{"formula": "monoclinic N3Nb2Ti", "sg": "#11", "case": "Bi_Ti defect, substituted fraction x = 1/4", "xc": "MACE-MPA-0 (machine-learned potential)", "substitution energy [eV]": 7.63}
{"formula": "L10 CuNi", "case": "Au_Cu defect, substituted fraction x = 1/16", "xc": "r2SCAN+rVV10", "substitution energy [eV]": 0.27}
{"formula": "BaSrTiZrO6", "sg": "F-43m", "case": "Ta substituting for Ti, 1 in 4", "xc": "PBEsol", "substitution energy [eV]": 0.80}
{"formula": "trigonal GaIn2N3", "sg": "#156", "case": "Pb_In defect (site 4 of 4), substituted fraction x = 1/12", "xc": "LDA", "remark": "doubtful: it includes the strain energy of another functional's geometry", "substitution energy [eV]": 1.98}
{"formula": "trigonal Hg3SSe3Te2Zn3", "sg": "#157", "case": "Ga_Zn defect, substituted fraction x = 1/9", "xc": "optB88-vdW", "remark": "doubtful: it includes the strain energy of another functional's geometry", "substitution energy [eV]": 0.71}
{"formula": "rhombohedral CdPbTe2", "sg": "#166", "case": "Cl_Te defect, substituted fraction x = 1/14", "xc": "r2SCAN", "remark": "doubtful: it includes the strain energy of another functional's geometry", "substitution energy [eV]": -1.10}
{"formula": "rhombohedral MnS (manganese(II) sulfide)", "sg": "#166", "case": "Ga_Mn defect, substituted fraction x = 1/14", "xc": "MACE-MPA-0 (machine-learned potential)", "substitution energy [eV]": 0.28}
{"formula": "trigonal ordered W0.5Mo0.5S0.5Se1.5", "sg": "#156", "case": "P_Se defect (site 3 of 3), doped at 1 in 12, biaxially strained by -2% in the (0001) plane", "xc": "PBE+D3(BJ)", "substitution energy [eV]": 1.13}
{"formula": "trigonal AsGa3Sb2", "sg": "#156", "case": "Zn_Ga defect (next to 4 Sb), substituted fraction x = 1/12", "xc": "PBE", "substitution energy [eV]": 0.35}
{"formula": "half-Heusler PtSbSc", "sg": "#216", "case": "Zr_Sc defect, substituted fraction x = 1/16", "xc": "r2SCAN+D3(BJ)-ATM", "substitution energy [eV]": 1.34}
{"formula": "rhombohedral Li6NaSc", "sg": "#166", "case": "Ga_Li defect (next to 4 Li, 1 Na and 3 Sc), substituted fraction x = 1/24", "xc": "MACE-MPA-0 (machine-learned potential)", "substitution energy [eV]": -1.50}
{"formula": "monoclinic ordered PtPdGe0.5Si0.5", "sg": "#8", "case": "Zn_Si defect (next to 4 Pd and 4 Pt), substituted fraction x = 1/6", "xc": "r2SCAN", "remark": "doubtful: it includes the strain energy of another functional's geometry", "substitution energy [eV]": 0.93}
{"formula": "SnSi5C4Ge2", "sg": "P3m1", "case": "As substituting for C (site 4 of 4), 1 in 12", "xc": "PET-OMat-S (machine-learned potential)", "substitution energy [eV]": 0.21}
{"formula": "In2Ga2AlP5", "sg": "Cm", "case": "Ti substituting for In (site 1 of 2), 1 in 6", "xc": "PBE", "remark": "doubtful: it includes the strain energy of another functional's geometry", "substitution energy [eV]": -0.30}
{"formula": "3C-aluminum nitride", "case": "Ge_Al defect, substituted fraction x = 1/27", "xc": "r2SCAN+rVV10", "remark": "doubtful: it includes the strain energy of another functional's geometry", "substitution energy [eV]": 4.58}
{"formula": "tetragonal HfO8Si2Sn", "sg": "#119", "case": "Bi_Si defect (site 2 of 2), substituted fraction x = 1/6", "xc": "PBEsol", "remark": "doubtful", "substitution energy [eV]": 8.82}